- BeZrIrAl in P-43m: r2SCAN-L (remark: doubtful: it includes the strain energy of another functional's geometry) E − E(F-43m ordering) 127.9 meV per atom
- Sc4Ru in I4/m: DFT (r2SCAN) V/N 21.7 A^3/atom
- LiRhSe2 in P-3m1: PET-OMAD-S (machine-learned potential) enthalpy of formation -0.75 eV/atom
- Sn5C in Fmmm: hybrid DFT (HSE06) DOS near EF (about ±0.4 eV) 0.231 states/eV per atom
- Sc3CoAl3Ge2 in P-62m: PET-OMat-S (machine-learned potential) V/N 17.1 A^3/atom
- FeNiTi2O6 in R3: SCAN+rVV10 V/N 10.1 A^3/atom
- Ti3GaC in Pm-3m, +3% biaxial strain in the (001) plane, other dimensions held: DFT (PBEsol) theoretical band-gap energy 0.00 eV
- MgSn2As2 in Cmc21: PET-MAD-S 1.6 (machine-learned potential) frequency of the lowest Γ-point optical mode (negative values denote imaginary frequencies) 30.57 1/cm